DFT results

* PdAg4Au2 (No. 65), Mössbauer signal from 197Au nuclei: r2SCAN Au quadrupole splitting 1.71 mm/s, electric field gradient Vzz at Au 15.9 ×10²¹ V/m², Au quadrupolar asymmetry parameter ηQ 0.27
* cubic GaN(111)A/SiC(111)B (F-43m) heterojunction, lattice match 3: r2SCAN+rVV10 with dielectric-dependent hybrid r2SCAN band edges (remark: not checked against measurements) valence band discontinuity ΔEv (positive if higher in GaN) -0.36 eV, conduction band discontinuity ΔEc (positive if higher in GaN) 0.54 eV [observed: the interface of GaN with SiC: valence band offset = 0.48 eV (in size, (0001) face, type II, capacitance-voltage); the interface of SiC with GaN: conduction band offset = 0.62 eV (in size, on 6H-SiC, type-II)]
* tetragonal NbP(001) contact to orthorhombic BiVO4(010): r2SCAN+rVV10 with HSE06 band edges (remark: this method failed a lab check: a barrier's change between two metals on one substrate) n-type SBH 0.52 eV
* Zr6FeSi2 (No. 189): r2SCAN + SOC anisotropy constant K 0.066 MJ/m³, magnetic anisotropy energy (MAE) 0.072 meV per magnetic atom
* La3Co3Au (No. 11), Mössbauer signal from 197Au nuclei: r2SCAN Au quadrupole splitting 1.07 mm/s, electric field gradient Vzz at Au 9.51 ×10²¹ V/m², Au quadrupolar asymmetry parameter ηQ 0.60
* yttrium aluminum garnet (Y3Al5O12), Y-site Fe (FeY): r2SCAN with HSE06 band edges zero-phonon energy for hole capture at a centre of charge -1 3.54 eV, Franck–Condon shift for hole capture at charge -1 0.94 eV, average phonon energy ⟨ħω⟩ for hole trapping at a defect of charge -1 64 meV, lower limit on the Huang–Rhys factor for hole capture by a center of charge -1 14.7, classical barrier ΔEb for non-radiative hole capture in the -1 charge state 1.80 eV, luminescence band maximum for radiative capture of a hole by the defect with charge -1 2.60 eV
* MgMo2O2(PO4)2 (No. 2): r2SCAN+U shifted to the HSE06 gap 589 nm absorption coefficient due to k-conserving transitions 12 per μm
* C6H18Cl2MnN18O4 (No. 143): r2SCAN + SOC anisotropy constant K 0.0061 MJ/m³, magnetic anisotropy energy (MAE) 0.017 meV per magnetic atom
* Nb4Mo3Mn (P4/mmm): r2SCAN (remark: With all its spins parallel, the crystal lies 31 meV per spin above this order in r2SCAN, which is far more than in the model. So its spins don't follow the model, and none of these values can be relied on) Néel point 866 K, T_ord (mean field) 1260 K, ΘCW 1150 K, bandwidth of spin-wave excitations 366 meV
* NiFeO3 (No. 146): r2SCAN+U rms vibrational amplitude of nickel in the c direction at 298 K 0.065 angstrom, u_rms,⊥c(Ni, 298 K) 0.063 angstrom, rms vibrational amplitude of iron in the c direction at 298 K 0.062 angstrom, u_rms,⊥c(Fe, 298 K) 0.058 angstrom, rms vibrational amplitude of oxygen in the c direction at 298 K 0.072 angstrom, u_rms,⊥c(O, 298 K) 0.069 angstrom
* BiCrSe2 (No. 166): r2SCAN + SOC chromium orbital moment m_orb for S ∥ c 0.002 μ_B, selenium orbital moment m_orb for S ∥ c 0.010 μ_B, orbital moment μL of Cr for spins parallel to the a axis -0.005 μ_B, orbital moment μL of Se for spins parallel to the a axis 0.007 μ_B
* CsAuPo (No. 51): r2SCAN+rVV10 absolute value of eQV_zz/h at the gold nucleus 510 MHz, highest nuclear quadrupole resonance frequency of gold 266 MHz
* ScInS3 (No. 11): r2SCAN + SOC S (undoped, τ ∝ 1/DOS, 900 K) 429 μV K⁻¹
* 6H-perovskite Ba3LuIr2O9: r2SCAN electric field gradient Vzz at Ir 32.0 ×10²¹ V/m², Ir quadrupolar asymmetry parameter ηQ 0.00
* F-43m SiC(111)B on P63/mmc Zr2N2S(0001): r2SCAN+rVV10 interface separation energy 1.45 J/m2, shortest interfacial contact distance 1.74 angstrom, dipole potential step across the interface 0.70 eV
* HfTi2Sn (P4/mmm): r2SCAN Néel point 227 K, T_ord (mean field) 298 K, min. magnon speed 24 km/s
* HfRhIrIn (No. 119): r2SCAN electric field gradient Vzz at Hf -3.38 ×10²¹ V/m², absolute value of eQV_zz/h at the hafnium nucleus 275 MHz, highest nuclear quadrupole resonance frequency of hafnium 59.0 MHz, electric field gradient Vzz at Rh 0.32 ×10²¹ V/m²
* SrCo2(AsO4)2 (R-3), at 300 K: r2SCAN+U percentage of the inverse lifetime of heat-carrying phonons due to four-phonon collisions 25
* Ta4Rh5Ir (No. 2): r2SCAN electric field gradient Vzz at Ir 3.83 ×10²¹ V/m², Ir quadrupolar asymmetry parameter ηQ 0.80, absolute value of eQV_zz/h at the iridium nucleus 75.6 MHz, highest nuclear quadrupole resonance frequency of iridium 41.6 MHz
* Tl3IrF7 (Cm), 193Ir Mössbauer spectrum: r2SCAN+rVV10 Ir quadrupole splitting -6.82 mm/s, electric field gradient Vzz at Ir -44.2 ×10²¹ V/m², Ir quadrupolar asymmetry parameter ηQ 0.03
* Y2MnRuSi2 (No. 115): r2SCAN + SOC manganese orbital moment m_orb for S ∥ c 0.022 μ_B, ruthenium orbital moment m_orb for S ∥ c 0.022 μ_B, orbital moment μL of Mn for spins parallel to the a axis 0.020 μ_B
* α-CaAlF5 (C2/c), interstitial Ca, in the growth that favours it most: r2SCAN with HSE06 band edges (remark: further charges may be stable) formation energy ΔEf with the Fermi level at the center of the bandgap -0.41 eV
* CaGa2Sb2O7 (R32): r2SCAN root-mean-square displacement of Ca along one axis at 0 K 0.050 angstrom, root-mean-square displacement of Ga along one axis at 0 K 0.040 angstrom, root-mean-square displacement of Sb along one axis at 0 K 0.038 angstrom, root-mean-square displacement of O along one axis at 0 K 0.066 angstrom
* Sc5NbCo6 (No. 71): r2SCAN + SOC anisotropy constant K 0.0082 MJ/m³, magnetic anisotropy energy (MAE) 0.0016 meV per magnetic atom